## perovskite (SrTiO₃)_8 containing 6 Sr-site Ba and 6 Ti-site Zr, one quasi-random cell, stress-free, space group Cm, pseudocubic axes a ≤ b ≤ c, single domain at 0 K and fixed strain
LDA results
remark: the same calculation in r2SCAN+rVV10 missed its lab check; the cell is polar, so this may be a frozen ferroelectric's response; omits the quantum motion that keeps real SrTiO3 non-polar
minimum eigenvalue of the total (electronic + ionic) dielectric tensor: 42.6
intermediate principal component of the diagonalized static dielectric tensor: 61.6
largest principal component of the total (electronic + ionic) static dielectric tensor: 73.3

## SrTiO₃–SrHfO₃ perovskite superlattice with (001) orientation, 3 and 1 cation planes in turn, stress-free, space group Pc, pseudocubic axes a ≤ b, single domain at 0 K and fixed strain
r²SCAN+rVV10 with PBEsol's Born charges and ε∞ results
remark: this method missed its lab check; functionals disagree on how polar it is; the cell is polar, so this may be a frozen ferroelectric's response; its symmetry isn't settled; omits the quantum motion that keeps real SrTiO3 non-polar
minimum eigenvalue of the total (electronic + ionic) dielectric tensor: 66.9
intermediate principal component of the diagonalized static dielectric tensor: 78.6
largest principal component of the total (electronic + ionic) static dielectric tensor: 163

## perovskite (SrHfO₃)_8 containing 1 Sr-site Na and 1 O-site F, lowest arrangement found, stress-free, space group Pm, pseudocubic axes a ≤ b ≤ c, single domain at 0 K and fixed strain
PBEsol results
remark: the same calculation in r2SCAN+rVV10 missed its lab check
minimum eigenvalue of the total (electronic + ionic) dielectric tensor: 25.7
intermediate principal component of the diagonalized static dielectric tensor: 28.7
largest principal component of the total (electronic + ionic) static dielectric tensor: 31.3

## Ruddlesden-Popper phase Sr₄Hf₃O₁₀, (001) film at +2% biaxial strain, space group P21/c, the ideal Ruddlesden-Popper cell's axes a ≤ b, single domain at 0 K and fixed strain
r²SCAN+rVV10 with PBEsol's Born charges and ε∞ results
remark: not checked against measurements; the Ruddlesden-Popper cell can't hold tilts that may lower it
minimum eigenvalue of the total (electronic + ionic) dielectric tensor: 17.9
intermediate principal component of the diagonalized static dielectric tensor: 26.9
largest principal component of the total (electronic + ionic) static dielectric tensor: 67.5

## perovskite CaTiO₃ supercell of 8 formula units with 1 Ti replaced by Mg and another 2 by Nb, lowest arrangement found, stress-free, space group P1, pseudocubic axes a ≤ b ≤ c, single domain at 0 K and fixed strain
LDA results
remark: the same calculation in r2SCAN+rVV10 missed its lab check; the cell is polar, so this may be a frozen ferroelectric's response; r2SCAN+rVV10 overestimates undoped CaTiO3's permittivity
minimum eigenvalue of the total (electronic + ionic) dielectric tensor: 71.5
intermediate principal component of the diagonalized static dielectric tensor: 134
largest principal component of the total (electronic + ionic) static dielectric tensor: 183

## perovskite (SrTiO₃)_8 containing 6 Sr-site Ca and 6 Ti-site Zr, one quasi-random cell, stress-free, space group P1, pseudocubic axes a ≤ b ≤ c, single domain at 0 K and fixed strain
LDA results
remark: the same calculation in r2SCAN+rVV10 missed its lab check; the perovskite cell's tilts and polarity may come from its cation order; the cell is polar, so this may be a frozen ferroelectric's response; omits the quantum motion that keeps real SrTiO3 non-polar
minimum eigenvalue of the total (electronic + ionic) dielectric tensor: 29.9
intermediate principal component of the diagonalized static dielectric tensor: 40.6
largest principal component of the total (electronic + ionic) static dielectric tensor: 78.5

## rock-salt MgO with 1 B on Mg sites and 1 N on O sites in a 16-formula-unit supercell, lowest arrangement found, stress-free, space group Cm, pseudocubic axes a ≤ b ≤ c, single domain at 0 K and fixed strain
LDA results
remark: the same calculation in r2SCAN+rVV10 missed its lab check; r2SCAN+rVV10 misses the rise in permittivity seen in real (Be,Mg)O films
minimum eigenvalue of the total (electronic + ionic) dielectric tensor: 9.40
intermediate principal component of the diagonalized static dielectric tensor: 9.81
largest principal component of the total (electronic + ionic) static dielectric tensor: 10.2

## perovskite SrZrO₃ supercell of 8 formula units with 1 O replaced by N and another 1 by F, lowest arrangement found, stress-free, space group P1, pseudocubic axes a ≤ b ≤ c, single domain at 0 K and fixed strain
PBEsol results
remark: the same calculation in r2SCAN+rVV10 missed its lab check; the cell is polar, so this may be a frozen ferroelectric's response
minimum eigenvalue of the total (electronic + ionic) dielectric tensor: 33.1
intermediate principal component of the diagonalized static dielectric tensor: 36.5
largest principal component of the total (electronic + ionic) static dielectric tensor: 37.1

## anatase cell of 16 TiO₂ units with 1 In and 1 Ta occupying Ti positions, lowest arrangement found, stress-free, space group Pmm2, the ideal anatase cell's axes a ≤ b, single domain at 0 K and fixed strain
LDA results
remark: the same calculation in r2SCAN+rVV10 missed its lab check; functionals disagree on whether it's polar
minimum eigenvalue of the total (electronic + ionic) dielectric tensor: 24.3
intermediate principal component of the diagonalized static dielectric tensor: 57.2
largest principal component of the total (electronic + ionic) static dielectric tensor: 108

## rutile TiO₂ with 1 Ti replaced by Gd and 1 interstitial hydrogen in a supercell of 16 formula units, lowest arrangement found, stress-free, space group P1, the ideal rutile cell's axes a ≤ b, single domain at 0 K and fixed strain
LDA results
remark: the same calculation in r2SCAN+rVV10 missed its lab check; the rutile cell can't hold a distortion that may lower it; the cell is polar, so this may be a frozen ferroelectric's response; undoped rutile TiO2 comes out much too soft
minimum eigenvalue of the total (electronic + ionic) dielectric tensor: 107
intermediate principal component of the diagonalized static dielectric tensor: 139
largest principal component of the total (electronic + ionic) static dielectric tensor: 220

## perovskite SrZrO₃ supercell of 8 formula units with 2 Zr replaced by In and 1 O removed, lowest arrangement found, stress-free, space group Pm, pseudocubic axes a ≤ b ≤ c, single domain at 0 K and fixed strain
LDA results
remark: the same calculation in r2SCAN+rVV10 missed its lab check
minimum eigenvalue of the total (electronic + ionic) dielectric tensor: 23.1
intermediate principal component of the diagonalized static dielectric tensor: 25.9
largest principal component of the total (electronic + ionic) static dielectric tensor: 30.0

## (Zr_Mg)_2(Li_Mg)_4 in rock-salt MgO, 16-f.u. cell, lowest arrangement found, stress-free, space group C2/m, pseudocubic axes a ≤ b ≤ c, single domain at 0 K and fixed strain
PBEsol results
remark: the same calculation in r2SCAN+rVV10 missed its lab check; r2SCAN+rVV10 misses the rise in permittivity seen in real (Be,Mg)O films
minimum eigenvalue of the total (electronic + ionic) dielectric tensor: 13.8
intermediate principal component of the diagonalized static dielectric tensor: 14.0
largest principal component of the total (electronic + ionic) static dielectric tensor: 15.1

## rock-salt MgO with 4 B for Mg and 2 Mg vacancies in 16 formula units, lowest arrangement found, stress-free, space group Cm, pseudocubic axes a ≤ b ≤ c, single domain at 0 K and fixed strain
r²SCAN+rVV10 with PBEsol's Born charges and ε∞ results
remark: this method missed its lab check; the rock-salt cell is partly reconstructed; r2SCAN+rVV10 misses the rise in permittivity seen in real (Be,Mg)O films
minimum eigenvalue of the total (electronic + ionic) dielectric tensor: 7.02
intermediate principal component of the diagonalized static dielectric tensor: 7.52
largest principal component of the total (electronic + ionic) static dielectric tensor: 7.65

## perovskite polymorph of LaLuO₃, (110) film at -2% biaxial strain, space group Pnma, pseudocubic axes a ≤ b, single domain at 0 K and fixed strain
LDA results
remark: not checked against measurements
minimum eigenvalue of the total (electronic + ionic) dielectric tensor: 24.7
intermediate principal component of the diagonalized static dielectric tensor: 27.6
largest principal component of the total (electronic + ionic) static dielectric tensor: 30.0

## perovskite BaTiO₃ supercell of 8 formula units with 1 Ti replaced by W and 1 Ba removed, lowest arrangement found, stress-free, space group R3m, pseudocubic axes a ≤ b ≤ c, single domain at 0 K and fixed strain
LDA results
remark: the same calculation in r2SCAN+rVV10 missed its lab check; the cell is polar, so this may be a frozen ferroelectric's response
minimum eigenvalue of the total (electronic + ionic) dielectric tensor: 67.2
intermediate principal component of the diagonalized static dielectric tensor: 103
largest principal component of the total (electronic + ionic) static dielectric tensor: 103

## perovskite (BaTiO₃)_8 containing 1 Ti-site Nb and 1 O-site N, lowest arrangement found, stress-free, space group Cm, pseudocubic axes a ≤ b ≤ c, single domain at 0 K and fixed strain
PBEsol results
remark: the same calculation in r2SCAN+rVV10 missed its lab check; the cell is polar, so this may be a frozen ferroelectric's response
minimum eigenvalue of the total (electronic + ionic) dielectric tensor: 28.8
intermediate principal component of the diagonalized static dielectric tensor: 60.9
largest principal component of the total (electronic + ionic) static dielectric tensor: 77.6

## perovskite polymorph of GdScO₃, (111) film at -2% biaxial strain, space group P21/c, pseudocubic axes a ≤ b ≤ c, single domain at 0 K and fixed strain
LDA results
remark: not checked against measurements
minimum eigenvalue of the total (electronic + ionic) dielectric tensor: 20.5
intermediate principal component of the diagonalized static dielectric tensor: 25.0
largest principal component of the total (electronic + ionic) static dielectric tensor: 25.3

## a (110) superlattice of perovskite SrTiO3 and CaTiO3, 1 and 3 cation planes in turn, stress-free, space group Pcc2, pseudocubic axes a ≤ b, single domain at 0 K and fixed strain
LDA results
remark: the same calculation in r2SCAN+rVV10 missed its lab check; the cell is polar, so this may be a frozen ferroelectric's response; omits the quantum motion that keeps real SrTiO3 non-polar
minimum eigenvalue of the total (electronic + ionic) dielectric tensor: 50.6
intermediate principal component of the diagonalized static dielectric tensor: 138
largest principal component of the total (electronic + ionic) static dielectric tensor: 144

## rutile-type TiO₂ with 1 Sc and 1 Sb substituted on the Ti sublattice per 16-formula-unit cell, lowest arrangement found, stress-free, space group Fmmm, the ideal rutile cell's axes a ≤ b, single domain at 0 K and fixed strain
LDA results
remark: the same calculation in r2SCAN+rVV10 missed its lab check; a very soft mode makes the permittivity uncertain along one axis; functionals disagree over twofold along one direction; functionals disagree on whether it's polar; undoped rutile TiO2 comes out much too soft
minimum eigenvalue of the total (electronic + ionic) dielectric tensor: 351
intermediate principal component of the diagonalized static dielectric tensor: 458
largest principal component of the total (electronic + ionic) static dielectric tensor: 2790

## Hf-doped SrZrO₃ perovskite (6 Hf replacing Zr per 8 f.u.), one quasi-random cell, stress-free, space group P21/m, pseudocubic axes a ≤ b ≤ c, single domain at 0 K and fixed strain
PBEsol results
remark: the same calculation in r2SCAN+rVV10 missed its lab check
minimum eigenvalue of the total (electronic + ionic) dielectric tensor: 29.0
intermediate principal component of the diagonalized static dielectric tensor: 32.5
largest principal component of the total (electronic + ionic) static dielectric tensor: 33.3

## perovskite BaZrO3 with 1 C for Zr in 8 formula units, stress-free, space group Cm, pseudocubic axes a ≤ b ≤ c, single domain at 0 K and fixed strain
LDA results
remark: the same calculation in r2SCAN+rVV10 missed its lab check; the cell is polar, so this may be a frozen ferroelectric's response
minimum eigenvalue of the total (electronic + ionic) dielectric tensor: 33.9
intermediate principal component of the diagonalized static dielectric tensor: 36.5
largest principal component of the total (electronic + ionic) static dielectric tensor: 40.2

## perovskite (SrZrO₃)_8 containing 1 Zr-site Nb and 1 O-site N, lowest arrangement found, stress-free, space group P1, pseudocubic axes a ≤ b ≤ c, single domain at 0 K and fixed strain
r²SCAN+rVV10 with PBEsol's Born charges and ε∞ results
remark: this method missed its lab check; the cell is polar, so this may be a frozen ferroelectric's response
minimum eigenvalue of the total (electronic + ionic) dielectric tensor: 32.8
intermediate principal component of the diagonalized static dielectric tensor: 38.3
largest principal component of the total (electronic + ionic) static dielectric tensor: 41.8